In₂GaAlP₄ (Pm, monoclinic) by DFT-PBEsol (remark: doubtful) → mean electronic relative permittivity 10.31, long-wavelength refractive index (mean over directions) 3.211
NbMoSi₂ (P3m1, trigonal), at the lattice parameters of NbMoAs₂ by DFT-r2SCAN (remark: doubtful: the average over energy may be far from the value at the Fermi level itself, and can even change the other way) → density of states within about 0.2 eV of the Fermi level 0.639 states/eV per atom
GaAl2P2Sb (Imm2) by DFT-r2SCAN → volume 23.1 Å³ per atom
HgZn4Te5 (R3m), -1.5% uniaxial strain along [1-100] by MACE-MPA-0 (machine-learned potential) → energy relative to the unstrained cell 1.092 meV/atom, uniaxial stress, positive in tension -0.740 GPa
Ta5Mo (C2/m) by DFT-r2SCAN → mean distance from the Ta site to its first shell of neighbours 2.940 Å
Sc₃Pt₂Al (Immm, orthorhombic), ε_biax = -3% in the (001) plane, all other strains zero by DFT-HSE06 → calculated band gap 0.00 eV
BaAuGe (P6̄m2, hexagonal) by DFT-r2SCAN → electrons' mean free path at 300 K 2.724 nm
Sn₄Se₃Te (R3̄m, rhombohedral), +1.5% (0001) biaxial strain by HISS → energy relative to the unstrained cell 2.596 meV/atom, mean in-plane stress, positive in tension 0.983 GPa